Computed values

Formula; Symmetry; System; Method; Remark; Result
ordered Na₀.₅Li₀.₅NbO₃; R3; neutral Li vacancy defect (Vac_Li), 40-atom simulation cell; PBEsol; -; "net spin moment of the cell 0.976 μB; largest spin moment on one atom 0.073 μB"
CdBr2; -; Au substituting for Cd in a sheet, 1 in 12; r2SCAN; -; "net spin moment of the cell 1 μB; largest spin moment on one atom 0.404 μB"
GeSi₂O₆; C2; neutral interstitial Cu atom (Cuᵢ), 36-atom simulation cell; r²SCAN+rVV10; -; "net spin moment of the cell 1 μB; largest spin moment on one atom 0.258 μB"
GaAlN2; P3m1; neutral N vacancy (site 4 of 6), 48-atom cell; PBE; doubtful; "net spin moment of the cell 0.188 μB; largest spin moment on one atom 0.026 μB"
ordered Ge₀.₅Si₀.₅O₂; Cmmm; neutral Ge vacancy defect (Vac_Ge), +1.6% biaxial strain in the (001) plane ({001} in the parent tetragonal cell), 24-atom supercell; PBE; doubtful: the moment doesn't fit the electron count, so bands are partly filled on this k-mesh; "net spin moment of the cell 3.646 μB; largest spin moment on one atom 0.490 μB"
ZrSnO₄; P3̄m1; P on the O site (P_O) (next to 3 Sn), 1 in every 16 substituted; PBE+D3(BJ); -; "net spin moment of the cell 1 μB; largest spin moment on one atom 0.279 μB"
Y₂GeSiO₇; Cm; neutral Y vacancy defect (Vac_Y), 33-atom simulation cell; PBEsol; doubtful; net spin moment of the cell 3 μB
ordered Ge₁.₅Si₁.₅N₄; P6̄; neutral Ge vacancy defect (Vac_Ge), 28-atom simulation cell; PBEsol; doubtful: the moment doesn't fit the electron count, so bands are partly filled on this k-mesh; "net spin moment of the cell 3.185 μB; largest spin moment on one atom 0.527 μB"
InGa₃Al₂N₆; P3m1; C on the N site (C_N) (site 3 of 6), 1 in every 18 substituted; PW91; doubtful: the moment doesn't fit the electron count, so bands are partly filled on this k-mesh; "net spin moment of the cell 0.750 μB; largest spin moment on one atom 0.280 μB"
ordered MoS₀.₅Se₁.₅; P3̄m1; Sn on the Mo site (Sn_Mo) (next to 3 S and 3 Se), 1 in every 12 substituted; PBE+D3(BJ); doubtful; "net spin moment of the cell 0.169 μB; largest spin moment on one atom 0.050 μB"
B3 aluminum phosphide; -; neutral Al self-interstitial (Alᵢ), 32-atom simulation cell; r2SCAN; doubtful: the moment doesn't fit the electron count, so bands are partly filled on this k-mesh; "net spin moment of the cell 0.778 μB; largest spin moment on one atom 0.014 μB"
ScInAlN₃; P3m1; neutral Sc vacancy defect (Vac_Sc), 24-atom simulation cell; LDA (VWN); doubtful; "net spin moment of the cell 0.001 μB; largest spin moment on one atom 0.000 μB"
MgGeP₂ (magnesium germanium phosphide); I4̄2d; Li on the Mg site (Li_Mg), 1 in every 8 substituted; PBE; doubtful: the moment doesn't fit the electron count, so bands are partly filled on this k-mesh; "net spin moment of the cell 0.626 μB; largest spin moment on one atom 0.044 μB"
ordered Mg₀.₅Zn₀.₅S₀.₇₅Se₀.₂₅; P3m1; Sb on the Se site (Sb_Se), 1 in every 4 substituted; HSEsol; doubtful: the k-mesh, or the interpolation on it, may be too coarse; "net spin moment of the cell 0.000 μB; largest spin moment on one atom 0.000 μB"
PdNi; R3̄m; In on the Pd site (In_Pd), x_In = 6.25%; PBEsol; doubtful; net spin moment of the cell 14.69 μB
Cd₆S₅Se; P3m1; As on the S site (As_S) (site 5 of 5), x_As = 20%; HSE06; doubtful; "net spin moment of the cell 0.000 μB; largest spin moment on one atom 0.000 μB"
beta-silicon nitride; -; neutral N vacancy defect (Vac_N) (site 2 of 2), 28-atom simulation cell; LDA; doubtful; "net spin moment of the cell 0.205 μB; largest spin moment on one atom 0.050 μB"
ordered Sc₀.₂₅Ga₀.₅Al₀.₂₅N; P4̄2m; neutral Ga self-interstitial (Gaᵢ), 32-atom simulation cell; LDA; -; "net spin moment of the cell 0.927 μB; largest spin moment on one atom 0.151 μB"
InGa₂Al₃N₆; Cm; neutral Al vacancy defect (Vac_Al) (site 3 of 3), 36-atom simulation cell; r2SCAN; -; "net spin moment of the cell 3 μB; largest spin moment on one atom 0.537 μB"
HfSnGe₂O₈; I4̄; Sb on the Ge site (Sb_Ge) (site 1 of 2), 1 in every 8 substituted; PBEsol; doubtful: the moment doesn't fit the electron count, so bands are partly filled on this k-mesh; "net spin moment of the cell 0.777 μB; largest spin moment on one atom 0.193 μB"
Ca3AsCl3; Pm-3m; neutral Cl vacancy, 28-atom cell; r²SCAN+D3(BJ); -; "net spin moment of the cell 1 μB; largest spin moment on one atom 0.068 μB"
SnSi3C4; P-43m; P substituting for Sn, 1 in 4; LDA; doubtful; "net spin moment of the cell 0.003 μB; largest spin moment on one atom 0.000 μB"
ordered SnS₁.₅Se₀.₅; P3m1; N on the S site (N_S) (site 1 of 3), 1 in every 12 substituted; PBE+D3(BJ); -; "net spin moment of the cell 0.989 μB; largest spin moment on one atom 0.489 μB"
ordered W₀.₂₅Mo₀.₇₅Se₀.₂₅Te₁.₇₅; P3m1; P on the Te site (P_Te) (site 5 of 7), 1 in every 28 substituted; r²SCAN+rVV10; doubtful; "net spin moment of the cell 0.125 μB; largest spin moment on one atom 0.016 μB"
CaV₂O₆ (calcium metavanadate); C2/m; neutral interstitial H atom (Hᵢ), 27-atom simulation cell; PBEsol; -; net spin moment of the cell 0.999 μB
BaAu₂O₄; I4₁/a; neutral Ba vacancy defect (Vac_Ba), 28-atom simulation cell; LDA; -; "net spin moment of the cell 1.956 μB; largest spin moment on one atom 0.116 μB"
Ba₄GeBr₄; P4̄3m; S on the Br site (S_Br) (site 2 of 2), x_S = 25%; PBEsol; -; net spin moment of the cell 1 μB
tetragonal barium tetrafluorostannate; -; Bi on the Sn site (Bi_Sn), 1 in every 4 substituted; vdW-DF; doubtful; "net spin moment of the cell 0.333 μB; largest spin moment on one atom 0.175 μB"
ordered Cd₀.₅Zn₀.₅C₂N₂S₂; I4̄; neutral N-on-S antisite (N_S), 28-atom simulation cell; PBE; -; "net spin moment of the cell 1 μB; largest spin moment on one atom 0.592 μB"
ordered Ba₀.₅Sr₀.₅ZrO₃; I4̄2m; N on the O site (N_O) (site 1 of 2), x_N = 8.33%; AM05; -; "net spin moment of the cell 1 μB; largest spin moment on one atom 0.636 μB"
InGa₅N₆; R3; neutral Ga vacancy defect (Vac_Ga) (site 2 of 3), 24-atom simulation cell; LDA; -; "net spin moment of the cell 3 μB; largest spin moment on one atom 0.273 μB"
AlN (aluminum nitride); F4̄3m; Si on the N site (Si_N), 1 in every 16 substituted; PBEsol; -; "net spin moment of the cell 0.999 μB; largest spin moment on one atom 0.199 μB"